Simulation summary

Cd adatom on free-standing 1H-WS2 monolayer with a WS_3 vacancy cut from the upper face, one W removed with three of its S neighbours (adsorbed from above, 77-atom sheet supercell) was studied in r²SCAN+rVV10, where its HOMO energy relative to the vacuum level on the atom's side equals -5.55 eV and its LUMO level, with the atom-side vacuum level as zero equals -4.87 eV.
single Sr atom on free-standing ML 1T-PtSe2 with a top-bottom Se vacancy pair at the shortest possible separation (adsorbed state, 46-atom supercell of the sheet) was studied in HSE06+rVV10 on r²SCAN+rVV10 geometries, where its HOMO energy relative to the vacuum level on the atom's side equals -5.00 eV and its LUMO level, with the atom-side vacuum level as zero equals -4.10 eV.
one Pb atom on free-standing monolayer h-BN with a four-atom hole (one N and its three neighbours) whose 6 rim atoms are replaced by O (where it lands, in a periodic sheet of 68 atoms) was studied in r²SCAN+rVV10, where its HOMO energy relative to the vacuum level on the atom's side equals -3.52 eV and its LUMO level, with the atom-side vacuum level as zero equals -2.36 eV.
lone strontium atom on a free-standing one-layer 1H-MoTe2 membrane with one missing Te atom in the top face (adsorbed from above, 62-atom sheet supercell) was studied in r²SCAN+rVV10, where its HOMO energy relative to the vacuum level on the atom's side equals -4.38 eV and its LUMO level, with the atom-side vacuum level as zero equals -3.47 eV.
one Mg atom on free-standing monolayer 1H-MoTe2 with two Te vacancies, one in each face and as close as they can be (where it lands, in a periodic sheet of 61 atoms) was studied in HSE06+rVV10 on r²SCAN+rVV10 geometries, where its HOMO energy relative to the vacuum level on the atom's side equals -4.86 eV and its LUMO level, with the atom-side vacuum level as zero equals -3.84 eV.
Within r²SCAN+rVV10, Zr adatom on a free-standing InSe monolayer containing a single top-layer Se vacancy (adsorbed from above, 63-atom sheet supercell) is found to have a HOMO energy relative to the vacuum level on the atom's side of -5.18 eV and a LUMO level, with the atom-side vacuum level as zero of -4.11 eV.
Within HSE06+rVV10 on r²SCAN+rVV10 geometries, one Sc atom on free-standing monolayer 1H-WS2 with a vacancy of one W and all its six S neighbours (where it lands, in a periodic sheet of 74 atoms) is found to have a HOMO energy relative to the vacuum level on the atom's side of -5.96 eV and a LUMO level, with the atom-side vacuum level as zero of -5.11 eV.
one Ca atom on free-standing monolayer 1H-WS2 with two neighbouring S vacancies in the upper face (where it lands from above, in a periodic sheet of 79 atoms) was studied in r²SCAN+rVV10, where its HOMO energy relative to the vacuum level on the atom's side equals -4.53 eV and its LUMO level, with the atom-side vacuum level as zero equals -3.93 eV.
Within r²SCAN+rVV10, one Sr atom on unsupported monolayer h-BN with a hole formed by removing one N and its three neighbours, its 6 rim atoms each bonded to one H (adsorbed state, 74-atom supercell of the sheet) is found to have a HOMO energy relative to the vacuum level on the atom's side of -3.39 eV and a LUMO level, with the atom-side vacuum level as zero of -1.74 eV.
Within r²SCAN+rVV10, Ca adatom on free-standing 1H-WSe2 monolayer with a WSe_3 vacancy cut from the upper face, one W removed with three of its Se neighbours (adsorbed from above, 77-atom sheet supercell) is found to have a HOMO energy relative to the vacuum level on the atom's side of -5.02 eV and a LUMO level, with the atom-side vacuum level as zero of -4.44 eV.